Calculated properties

[DD-PBE0 on HSE06 geometries] monoclinic HfO2 (space group P21/c), Ti on Hf's site next to Zr on Hf's site, charge -2, spin 1, about C1 symmetry, nucleus: Zr with 7 O at 1.96 to 2.31 Å, part of the defect, 3.91 Å from the atom with the most spin: spin density integrated over the atom's Voronoi cell = 0.023 electrons
[r2SCAN on HSE06 geometries] diamond-cubic Ge (space group Fd-3m), substitutional Cu atom, at the measured lattice, charge -1, spin 1, about C3v symmetry, nucleus: Ge with 4 Ge at 2.45 to 2.46 Å, 8.0 Å from the atom with the most spin, mean of 6 alike (remark: the ground state is unsure; probably depends on the cell's size; sensitive to the k-mesh): spin density integrated over the atom's Voronoi cell = 0.016 electrons
[PBEsol on HSE06 geometries] diamond cubic Si (space group Fd-3m), Na–Pt complex (Na_i–Pt_Si), charge 0, spin 1/2, about C1 symmetry, nucleus: Si with 4 Si at 2.35 to 2.50 Å and 1 Na at 2.74 Å, 3.89 Å from the atom with the most spin (remark: the ground state is unsure): spin density integrated over the atom's Voronoi cell = 0.030 electrons
[HSE] monoclinic ZrO2 (space group P2_1/c), La–Cl complex (La_Zr–Cl_O), charge -1, spin 1/2, on the O site with 3 Zr at a mean 2.09 Å, about C1 symmetry, nucleus: La with 6 O at 2.24 to 2.47 Å and 1 Cl at 2.78 Å, part of the defect, 3.66 Å from the atom with the most spin: spin density integrated over the atom's Voronoi cell = 0.003 electrons, d-projected spin magnetization within the atom's PAW sphere = 0.001 electrons
[r2SCAN on HSE06 geometries] 4H-SiC, S–B complex (S_C–B_C), 4H polytype, charge 0, spin 1/2, on the hexagonal site of C and the quasi-cubic site of C, about C1 symmetry, nucleus: C with 4 Si at 1.84 to 1.90 Å, 1.84 Å from the atom with the most spin (remark: probably depends on the cell's size): spin density integrated over the atom's Voronoi cell = 0.026 electrons
[r2SCAN on HSE06 geometries] β-Ga2O3 (space group C2/m), Ge on Ga's site next to N on O's site, charge +1, spin 1/2, on the Ga site with 4 O at a mean 1.84 Å and the O site with 3 Ga at a mean 1.87 Å, about C1 symmetry, nucleus: Ga with 4 O at 1.83 to 1.86 Å, 3.42 Å from the atom with the most spin: spin density integrated over the atom's Voronoi cell = -0.001 electrons
[r2SCAN on HSE06 geometries] zinc-blende Si0.5Ge0.5, substitutional Fe impurity at the Si site, an ordered alloy, charge -1, spin 5/2, about Td symmetry, nucleus: Ge with 3 Si at 2.39 Å and 1 Fe at 2.43 Å, 2.43 Å from the atom with the most spin, mean of 4 alike (remark: the ground state is unsure): spin density integrated over the atom's Voronoi cell = 0.107 electrons
[DD-PBE0 on HSE06 geometries] ordered Hf0.5Zr0.5O2 (space group Pc), N–N complex (N_O–N_O), polar orthorhombic phase, Hf and Zr in alternate (001) planes, charge -1, spin 1/2, on the O site with 2 Hf and 1 Zr at a mean 2.11 Å and the O site with 2 Hf and 2 Zr at a mean 2.19 Å, about C1 symmetry, nucleus: Hf with 1 N at 2.10 Å and 6 O at 2.11 to 2.25 Å, 2.1 Å from the atom with the most spin (remark: this charge is never the stable one): spin density integrated over the atom's Voronoi cell = 0.000 electrons